DFT results

WC run on tetragonal Au1 La1 Sn1 Zn2 [I4mm] finished: density of states N(E) averaged over approximately E_F ± 0.2 eV = 0.410 states/eV per atom
rev-vdW-DF2 run on cubic Rh1 Ru1 Sn1 Zn1 [F4̄3m] finished: density of states N(E) averaged over approximately E_F ± 0.2 eV = 0.309 states/eV per atom, mean Fermi velocity ⟨v_F⟩ = 7.347 10⁵ m/s
PBEsol+SOC run on orthorhombic Mn1 Ni1 O2 [Cmmm] finished: density of states N(E) averaged over approximately E_F ± 0.2 eV = 0.659 states/eV per atom, maximum local spin moment = 4.014 μ_B, largest absolute orbital contribution to an atom's magnetic moment = 0.109 μ_B
HSEsol run on trigonal Cd2 Cu1 Pt3 [P3̄m1] finished: density of states N(E) averaged over approximately E_F ± 0.2 eV = 0.416 states/eV per atom
BEEF-vdW run on rhombohedral C1 In1 Zr2 [R3m] finished: density of states N(E) averaged over approximately E_F ± 0.2 eV = 0.300 states/eV per atom, mean Fermi velocity ⟨v_F⟩ = 5.161 10⁵ m/s
BEEF-vdW run on monoclinic C1 N1 S2 Y4 [P2/m] finished: density of states N(E) averaged over approximately E_F ± 0.2 eV = 0.233 states/eV per atom
BLYP run on tetragonal Au1 In1 Y2 [P4/mmm] finished: density of states N(E) averaged over approximately E_F ± 0.2 eV = 0.640 states/eV per atom
DFT-r2SCAN run on tetragonal Cu2 In1 Ni1 [P4/mmm] finished: density of states N(E) averaged over approximately E_F ± 0.2 eV = 0.455 states/eV per atom, mean Fermi velocity ⟨v_F⟩ = 6.295 10⁵ m/s, Drude plasma energy ħω_p averaged over directions = 6.686 eV, intraband plasma frequency ω_p (E ∥ ab) = 7.082 eV, bare c-axis plasma frequency ω_p,c = 5.814 eV, product of resistivity and electron mean free path, averaged over directions = 7.974 10⁻¹⁶ Ω m²